1. 2H-AlP, Al(P)^×, 36-atom supercell, P-rich conditions: r2SCAN formation energy 6.27 eV
2. fluorite-type CoSi2 (Fm-3m), Co(Si)^×, 24-atom supercell, Co-rich conditions: r2SCAN (remark: doubtful) formation energy 0.48 eV
3. IrNi3Si4 (Pm), neutral Si-on-Ir antisite, 32-atom cell, from the pure elements: r2SCAN (remark: doubtful: it includes the strain energy of another functional's geometry) formation energy 3.37 eV
4. tetragonal Mg6CdFeO8 (P4/mmm), Fe(Mg)^× (site 3 of 3), pure-element reservoirs, 32-atom supercell: PBEsol (remark: doubtful: it includes the strain energy of another functional's geometry) formation energy 3.56 eV
5. rhombohedral InGaTe2 (R-3m), In(i)^×, pure-element reservoirs, 28-atom supercell: PW91 (remark: doubtful: it includes the strain energy of another functional's geometry) formation energy 2.64 eV
6. tetragonal HfTiO4 (P-421m), Li(i)^×, pure-element reservoirs, 24-atom supercell: LDA (remark: doubtful: it includes the strain energy of another functional's geometry) formation energy -1.76 eV
7. Nowotny–Juza LiMgAs, v(Mg)^×, pure-element reservoirs, 48-atom supercell: PET-OMat-S+D3(BJ) (machine-learned potential) formation energy 3.59 eV
8. GaAlO3 (R32), neutral H interstitial, 40-atom cell, from the pure elements: PBEsol formation energy 3.20 eV
9. tetragonal Pb6SnSe7 (I4/mmm), Pb(i)^×, pure-element reservoirs, 28-atom supercell: WC (remark: doubtful: it includes the strain energy of another functional's geometry) formation energy 2.12 eV
10. hexagonal MnB2 (P6/mmm), v(Mn)^×, 24-atom supercell, B-rich conditions: PBEsol formation energy 0.49 eV
11. tetragonal LaZnPO (P4/nmm), v(Zn)^×, -2.4% biaxial epitaxial strain on (001) (ordered-phase indexing), 32-atom simulation cell, elemental phases as reference: MACE-MPA-0+D3(BJ) (machine-learned potential) formation energy 1.03 eV
12. C54 TiSi2 (Fddd), neutral Ti vacancy, 36-atom cell, Si-rich: r2SCAN (remark: doubtful: it includes the strain energy of another functional's geometry) formation energy 2.51 eV
13. trigonal Al2AsP (P3m1), Al(P)^× (site 1 of 2), pure-element reservoirs, 32-atom supercell: PET-OMat-S (machine-learned potential) formation energy 3.83 eV
14. cubic AlGa3Sb4 (P-43m), Li(i)^×, pure-element reservoirs, 32-atom supercell: PET-OMAD-S (machine-learned potential) formation energy -0.68 eV
15. rutile-type CaBr2, v(Br)^×, 24-atom supercell, Br-rich conditions: MACE-MPA-0 (machine-learned potential) formation energy 3.48 eV
16. tetragonal CsRbClI (P4mm), v(Rb)^×, pure-element reservoirs, 32-atom supercell: PBE formation energy 4.13 eV
17. PtNiSi2 (Pm), neutral Ni vacancy (site 2 of 3), 24-atom cell, from the pure elements: r²SCAN+rVV10 (remark: doubtful: it includes the strain energy of another functional's geometry) formation energy 1.83 eV
18. CdHgZnTe3 (Imm2), neutral Cd vacancy, 30-atom cell, from the pure elements: PBE formation energy 2.26 eV
19. trigonal TiMo3S4Te4 (P3m1), v(Mo)^× (next to 3 S and 3 Te), pure-element reservoirs, 36-atom supercell: PBE (remark: doubtful: it includes the strain energy of another functional's geometry) formation energy 3.51 eV
20. 4H-SiC (P63mc), F(i)^×, 32-atom supercell, C-rich conditions: PET-MAD-S 1.6 (machine-learned potential) formation energy 1.20 eV
21. cubic Co3Fe (Pm-3m), v(Co)^×, 32-atom supercell, Fe-rich conditions: SevenNet-l3i5 (machine-learned potential) formation energy 1.45 eV
22. antiferroelectric orthorhombic PbHfO3, v(Pb)^× (8-fold site), pure-element reservoirs, 40-atom supercell: vdW-DF-C09 (remark: doubtful: it includes the strain energy of another functional's geometry) formation energy 4.82 eV
23. C16 Al2Cu, N(i)^×, 24-atom supercell, Al-rich conditions: rSCAN (remark: doubtful: it includes the strain energy of another functional's geometry) formation energy -1.44 eV
24. ScTiN2 (Pmmn), neutral N vacancy (next to 2 Sc and 4 Ti), 32-atom cell, from the pure elements: LDA (remark: doubtful: it includes the strain energy of another functional's geometry) formation energy 3.97 eV
25. rhombohedral MgZnGe2O6 (R3), v(Mg)^×, pure-element reservoirs, 40-atom supercell: MACE-MPA-0 (machine-learned potential) formation energy 7.60 eV
26. orthorhombic Zr4Al3 (Cmmm), Zr(Al)^×, 28-atom supercell, Al-rich conditions: rSCAN (remark: doubtful: it includes the strain energy of another functional's geometry) formation energy 3.18 eV
27. hexagonal TiMoS4 (P-6m2), S(Mo)^×, pure-element reservoirs, 24-atom supercell: MACE-MPA-0 (machine-learned potential) (remark: doubtful: it includes the strain energy of another functional's geometry) formation energy 5.28 eV
28. hexagonal NbWTe4 (P-6m2), Nb(i)^×, pure-element reservoirs, 24-atom supercell: PBE (remark: doubtful: it includes the strain energy of another functional's geometry) formation energy 1.37 eV
29. tetragonal Cu2GaAlSe4 (I-4), Ga(Al)^×, pure-element reservoirs, 32-atom supercell: PBE+D3(BJ) (remark: doubtful: it includes the strain energy of another functional's geometry) formation energy 0.55 eV
30. monoclinic Ge2Si (C2/m), Ge(Si)^× (next to 2 Ge and 2 Si), 36-atom supercell, Si-rich conditions: PET-OMat-S (machine-learned potential) formation energy -0.04 eV
31. orthorhombic CaMgSi (Pnma), v(Mg)^×, pure-element reservoirs, 24-atom supercell: r2SCAN (remark: doubtful: it includes the strain energy of another functional's geometry) formation energy 2.00 eV
32. hexagonal TaWS4 (P-6m2), v(W)^×, pure-element reservoirs, 24-atom supercell: PBE+D3(BJ) formation energy 6.33 eV